DFT results

According to PBEsol, the B_Si substitutional defect at the (110) twin boundary of MnP-type NiSi (number of solute atoms per unit GB area = 1.47 nm⁻²) (remark: not checked against measurements) has a segregation energy relative to the equivalent site in bulk NiSi (negative if bound), most stable site of -0.40 eV.